DFT results

gas-phase dissociative ionization e⁻ + TeMe → Te + CH3⁺ + 2 e⁻
functional: r2SCAN-D4//ωB97X-D3(BJ)
remark: not checked against measurements
0 K thermochemical limit for the reaction: 12.29 eV

process CrS(g) + e⁻ → Cr(g) + S⁺(g) + 2e⁻
functional: PBE0-D3(BJ)//ωB97X-D3(BJ)
remark: not checked against measurements
0 K thermochemical limit for the reaction: 13.48 eV

the gas-phase dissociative ionization e⁻ + AsH(NHMe)2 → As(NHMe)2⁺ + H + 2 e⁻
functional: CCSD(T)//ωB97X-D3(BJ)
remark: not checked against measurements
0 K thermochemical limit for the reaction: 8.81 eV

gas-phase dissociative electron attachment e⁻ + HfCpF3 → HfF3 + Cp⁻
functional: PBE0-D3(BJ)//ωB97X-D3(BJ)
remark: not checked against measurements
0 K thermochemical limit for the reaction: 2.53 eV

gas-phase dissociative ionization e⁻ + Rh(chd) → Rh⁺ + chd + 2 e⁻, chd: 1,3-cyclohexadiene
functional: r2SCAN-D4//ωB97X-D3(BJ)
remark: not checked against measurements; an atom's spin-orbit lowering may be too small
0 K thermochemical limit for the reaction: 9.90 eV

gas-phase dissociative ionization e⁻ + Zn(SiMe3)2 → Zn(SiMe3)⁺ + SiMe3 + 2 e⁻
functional: PBE0-D3(BJ)//ωB97X-D3(BJ)
remark: not checked against measurements
0 K thermochemical limit for the reaction: 8.51 eV

reaction SiHFBr(g) + e⁻ → SiHF(g) + Br⁻(g)
functional: ωB97M-V//ωB97X-D3(BJ)
remark: not checked against measurements
0 K thermochemical limit for the reaction: -0.75 eV

gas-phase dissociative electron attachment e⁻ + GaH2Ph → GaH2 + Ph⁻
functional: CCSD(T)//ωB97X-D3(BJ)
remark: not checked against measurements
0 K thermochemical limit for the reaction: 2.67 eV

gas-phase EI fragmentation FeF(CO) + e⁻ → [Fe(CO)]⁺ + F + 2e⁻
functional: CCSD(T)//ωB97X-D3(BJ)
remark: not checked against measurements
0 K thermochemical limit for the reaction: 12.53 eV

gas-phase dissociative ionization e⁻ + MeCpH → C5H5⁺ (SMILES [C]1=CC=CC1) + CH3 + 2 e⁻, parent molecule: 1-methylcyclopentadiene
functional: B2GP-PLYP-D3(BJ)//ωB97X-D3(BJ)
remark: this method's mean absolute error is over its lab check's limit; a ground state's spin is unsure
0 K thermochemical limit for the reaction: 12.83 eV

gas-phase dissociative electron attachment e⁻ + FeCpH(CO) → FeH(CO)⁻ + Cp
functional: ωB97M-V//ωB97X-D3(BJ)
remark: not checked against measurements; spin-contaminated
0 K thermochemical limit for the reaction: 2.29 eV

gas-phase EI fragmentation BF(NH$_{2}$) + e⁻ → [B(NH$_{2}$)]⁺ + F + 2e⁻
functional: ωB97M-V//ωB97X-D3(BJ)
remark: not checked against measurements
0 K thermochemical limit for the reaction: 14.49 eV

gas-phase dissociative ionization e⁻ + GeMe3(CH2tBu) → GeMe3 + CH2tBu⁺ (rearranged) + 2 e⁻
functional: PBE0-D3(BJ)//ωB97X-D3(BJ)
remark: not checked against measurements
0 K thermochemical limit for the reaction: 9.60 eV

the gas-phase dissociative ionization e⁻ + In(SiCl3)Cl2 → In(SiCl3)Cl⁺ + Cl + 2 e⁻
functional: ωB97M-V//ωB97X-D3(BJ)
remark: not checked against measurements
0 K thermochemical limit for the reaction: 10.89 eV

the gas-phase ion-pair formation e⁻ + Rh(EtCp)(C2H4)2 → Rh(C2H4)2⁺ + EtCp⁻ + e⁻
functional: PBE0-D3(BJ)//ωB97X-D3(BJ)
remark: not checked against measurements; a ground state's spin is unsure
0 K thermochemical limit for the reaction: 8.62 eV

the gas-phase dissociative ionization e⁻ + IrO2H → Ir(O)H⁺ + O + 2 e⁻
functional: PBE0-D3(BJ)//ωB97X-D3(BJ)
remark: not checked against measurements
0 K thermochemical limit for the reaction: 15.00 eV